Simulation summary

compound, space group, case, functional, cleavage energy Ecl [J m⁻²]
NiBr2, R-3m, "sheet, 2 layers", PBE+D3(BJ), 0.26